| Compound | Case | Functional | Remark | Lower bound on log10 of the ratio of uptake rates, Co(0001) to SiO₂, at 150 °C | Lower bound on log10 of the ratio of uptake rates, Co(0001) to SiO₂, at 250 °C | Lower bound on log10 of the ratio of uptake rates, Co(0001) to SiO₂, at 350 °C | Upper bound on log10 of the uptake-rate ratio, Co(0001) to SiO₂, at 150 °C | Upper bound on log10 of the uptake-rate ratio, Co(0001) to SiO₂, at 250 °C | Upper bound on log10 of the uptake-rate ratio, Co(0001) to SiO₂, at 350 °C |
|---|---|---|---|---|---|---|---|---|---|
| bare Co(0001) vs. a-SiO₂ (4.1 OH/nm²) | initial uptake of bis(ethylbenzene)molybdenum with no inhibitor, precursor at 10 Pa | transition-state theory on rev-vdW-DF2//r²SCAN+rVV10 (no better than guessing on published processes) | this method missed its lab check on sticking probabilities; first steps on ideal surfaces, not a film's selectivity; one patch of a glass that a learned potential made; the limits are for a further step that takes 1 s or no time; the slab has a lower form; this approach missed its lab check on selectivity; uptake on Co(0001) may be too high; uptake on SiO2 is rough | 6.5 | 6.4 | 6.3 | 8.9 | 10.9 | 12.3 |